DFT-r2SCAN gives CsCl-type NiAl (-2.4% axial strain in the [001] direction) (remark: doubtful) a strain energy of 1.561 meV/atom. PBEsol+D3(BJ) predicts that Bi$_3$Sb [R3m] (+1.5% (0001) biaxial strain, out-of-plane dimension fixed) has a strain energy of 5.943 meV/atom and an average in-plane stress (tensile positive) of 1.801 GPa.